Crystal & Case & Method & Remark & Energy of the transition state relative to the neutral passivated site alone and a free H atom [eV] \\
\hline
•As(Ga2As) dangling bond near the Al2O3/GaAs(001) interface with As termination & 1.2 Å into the GaAs from interface 1, the upper As-terminated (001) face of GaAs against Al2O3, total charge 0, reaction: among the atoms of As• + HCl, a step that breaks Cl-H and forms As-H & HSE & one path at one site in one model; a more direct path may be much lower; not checked against measurements & -1.12 \\